PBEsol run on α-cristobalite SiO2(101) with 4.9 single silanols per nm², band of the bend of OH bonded to Si (the highest in wavenumber of 3 such; one mode per cell) at the reacting site after the step Hf-O-H* + ZnEt2 → Hf-O-ZnEt* + C2H6 (earlier: HfCl4 binds at O-H and loses Cl as HCl, then H2O replaces the grafted group's Cl with OH, releasing HCl (three times)), 1.6 nm² cell (remark: not checked against measurements; another conformer than in r2SCAN+rVV10; the product may have lower forms; rough, from few k-points) finished: infrared intensity (per cell, summed over both in-plane directions) = 3.9 km/mol